Simulation summary

Task: estimate the r2SCAN result for orthorhombic CuAgV2O6 (space group Immm).
Answer: ρ_calc 6.248 g/cm³, mean nearest-neighbour distance 1.956 angstrom, a-axis length 7.268 angstrom, b 7.346 angstrom, cell parameter along the c axis 7.353 angstrom and mean Cu–neighbor distance (4 nearest neighbors) 1.995 angstrom

Q: What does rVV10 give for a (100) slab of tetragonal CaRhSiN (space group P4/nmm) (5.8 Å thick film)?
A: The electron work function is 4.01 eV.

Q: What does HSEsol give for a 2D sheet of YBr3?
A: The CBM depth below vacuum is 3.09 eV.

Task: estimate the r2SCAN result for MnCo2Ni4 (space group Cm).
Answer: total magnetic moment per atom 1.45 μB per atom

Task: estimate the r2SCAN result for tetragonal HfTi2N3 (space group P4/nmm).
Answer: density of electronic states g(E) within roughly 0.4 eV on either side of the Fermi level 0.383 states/eV per atom

Q: What does r2SCAN+D3(BJ)-ATM give for ZnTa2O6 (space group P42/mnm)?
A: The direction-averaged optical dielectric constant is 5.096 and the static refractive index n(0) averaged over directions is 2.257.

Task: estimate the PBEsol result for orthorhombic TiFeSi (space group Pnma).
Answer: density of electronic states g(E) within roughly 0.4 eV on either side of the Fermi level 0.562 states/eV per atom, G_Hill 98.93 GPa, VRH Young's modulus 254.2 GPa, Poisson's ratio (Hill) 0.285, v_L (polycrystal) 7.581 km s⁻¹ and transverse sound velocity v_t of the polycrystalline aggregate 4.158 km s⁻¹

Task: estimate the r2SCAN result for a neutral vacant rhodium site (Va_Rh) (7-fold site) in monoclinic La3Rh7Au2 (space group C2/m) (36-atom supercell).
Answer: density of electronic states g(E) within roughly 0.4 eV on either side of the Fermi level 0.687 states/eV per atom

Task: estimate the LDA result for orthorhombic CrMoB2 (space group Amm2).
Answer: density of electronic states g(E) within roughly 0.4 eV on either side of the Fermi level 0.634 states/eV per atom

Task: estimate the PBEsol result for a chromium dopant on a magnesium site (Cr_Mg) in MgO (sublattice concentration 1/27).
Answer: total magnetic moment per cell 4 μ_B and maximum site-projected spin moment 3.207 μ_B

Task: estimate the HSE06 result for rhombohedral NaLaSe2 (space group R-3m).
Answer: mean atomic volume 28.6 Å3/atom

Task: estimate the r2SCAN result for tetragonal Sr2TaO4 (space group I4/mmm).
Answer: formation energy -3.06 eV atom⁻¹

Task: estimate the PBEsol result for Fe2CoRu5Ga8 (space group I4/mmm).
Answer: mean atomic volume 12.8 Å3/atom

Q: What does BEEF-vdW give for a neutral vacant sulfur site (Va_S) (site 1 of 4) in monoclinic NbMoS2Se2 (space group Pm) (24 atoms per supercell, pure elements as reference) (remark: doubtful: it includes the strain energy of another functional's geometry)?
A: The defect formation enthalpy ΔH_f is 3.23 eV.

Q: What does vdW-DF-cx give for a neutral sulfur-on-selenium antisite (S_Se) in cubic Y4Se3S (space group Pm-3m) (32 atoms per supercell, pure elements as reference) (remark: doubtful: it includes the strain energy of another functional's geometry)?
A: The defect formation enthalpy ΔH_f is -0.84 eV.

Task: estimate the r2SCAN+rVV10 result for a neutral vacant tungsten site (Va_W) (site 1 of 2) in trigonal TaNbW2S8 (space group P3m1) (36-atom supercell).
Answer: average outward displacement of the defect's nearest neighbors 0.049 angstrom and max. displacement of host atoms 0.324 angstrom

Q: What does HSE06 give for a tantalum dopant on a molybdenum site (Ta_Mo) in tetragonal SnMoO4 (space group I41md) (sublattice concentration 1/4) (remark: not the ground state; doubtful: it includes the strain energy of another functional's geometry)?
A: The ΔE_sub is -3.22 eV.

Task: estimate the r2SCAN+rVV10 result for the (110) surface of TaMoNiAl (space group F-43m) (4.3 Å film).
Answer: density of electronic states g(E) within roughly 0.2 eV on either side of the Fermi level 0.669 states/eV per atom

Q: What does PBEsol give for tetragonal VGeO4 (space group I41md)?
A: The maximum site-projected spin moment is 0.782 μ_B.

Task: estimate the r2SCAN result for the (11-20) surface of Ti3TaC2N2 (space group R-3m) (7.6 Å film).
Answer: γ_surf 3.30 J m⁻²

Task: estimate the HSE06 result for a (11-20) slab of trigonal SrMgCu2Ga2 (space group P-3m1) (8.5 Å thick film).
Answer: calculated electronic band gap 0.00 eV

Task: estimate the r2SCAN result for Re substituting for Zn (site 3 of 3) in Zn3Mo2O9 (space group P21/m) (1 in 6).
Answer: calculated widest DOS gap near the Fermi level E_F 1.917 eV and calculated E_gap (HOMO-LUMO) 0.449 eV

Task: estimate the r2SCAN result for a neutral niobium-on-magnesium antisite (Nb_Mg) in cubic MgNbOsGa (space group F-43m) (32-atom supercell) (remark: doubtful: the moment doesn't fit the electron count, so bands are partly filled on this k-mesh).
Answer: total magnetic moment per cell 1.667 μ_B and maximum site-projected spin moment 0.715 μ_B

Q: What does PBEsol give for trigonal Hg2Zn2S3Te (space group P3m1)?
A: The mean atomic volume is 24.1 Å3/atom.

Task: estimate the N12 result for neutral interstitial oxygen (O_i) in hexagonal Hf10In3Sb3 (space group P-62m) (32-atom supercell).
Answer: density of electronic states g(E) within roughly 0.4 eV on either side of the Fermi level 0.620 states/eV per atom

Q: What does r2SCAN+rVV10 give for a (010) slab of monoclinic Ca2CrNbO6 (space group P21/c) (5.5 Å thick film) (remark: not the ground state; doubtful: it includes the strain energy of another functional's geometry)?
A: The γ_surf is 1.59 J m⁻².

Q: What does WC give for a gallium dopant on an indium site (Ga_In) in tetragonal Sc3AuIn2 (space group P4/mmm) (sublattice concentration 1/8)?
A: The density of electronic states g(E) within roughly 0.4 eV on either side of the Fermi level is 0.828 states/eV per atom.

Task: estimate the SCAN+rVV10 result for tetragonal BaGaAlSe4 (space group P4/nbm).
Answer: calculated electronic band gap 2.28 eV

Q: What does PBEsol give for a tin dopant on a scandium site (Sn_Sc) in tetragonal Sc4AlN5 (space group I4/m) (sublattice concentration 1/12)?
A: The calculated widest DOS gap near the Fermi level E_F is 0.469 eV and the calculated E_gap (HOMO-LUMO) is 0.000 eV.

Q: What does PBEsol give for a (110) slab of cubic ScAuAgGa (space group F-43m) (4.6 Å thick film)?
A: The density of electronic states g(E) within roughly 0.2 eV on either side of the Fermi level is 0.517 states/eV per atom.

Q: What does HSE06 give for a (101) slab of tetragonal VW4Si3 (space group I4/mcm) (6.4 Å thick film)?
A: The density of electronic states g(E) within roughly 0.2 eV on either side of the Fermi level is 0.518 states/eV per atom.

Q: What does LDA give for the (110) surface of YAlSi (space group I41md) (4.3 Å film)?
A: The electron work function is 3.68 eV.